Calculated properties

Calculations on tetragonal K2CdCl2Br2 (I4/mmm) with SOGGA yield a mean electron mass of 0.44 m_e.
Calculations on monoclinic C3BrN (P21/m) with r2SCAN+rVV10+SOC yield a mean electron mass of 0.97 m_e.
With GGA-PBEsol, we obtain for tetragonal Cu4HfTe4 (I-42m) a mean electron mass of 0.48 m_e.
Calculations on Sn3S2Se4 (P3m1) with optB88-vdW yield a mean electron mass of 0.35 m_e.
With GGA-PBEsol, we obtain for tetragonal NaTl2NbSe4 (I-42m) (remark: doubtful) a mean electron mass of 0.84 m_e.
With r2SCAN meta-GGA, we obtain for monoclinic In3GaAlSb5 (Cm) a mean electron mass of 0.03 m_e.
With HSE06 hybrid DFT, we obtain for tetragonal Rb2CaF4 (I4/mmm) a mean electron mass of 0.53 m_e.
With r2SCAN meta-GGA, we obtain for tetragonal RbClF (I4/mmm) a mean electron mass of 1.78 m_e.
With r2SCAN meta-GGA, we obtain for AlScO3 (P21/m) a mean electron mass of 2.89 m_e.
Calculations on monoclinic K2H2Te (C2/c) with DFT-LDA (remark: doubtful) yield a mean electron mass of 0.43 m_e.
With GGA-PBEsol, we obtain for LiAgIn2Se3S (P1) a mean electron mass of 0.12 m_e.
With r2SCAN meta-GGA, we obtain for Fr2KIBr2 (C2/m) a mean electron mass of 0.35 m_e.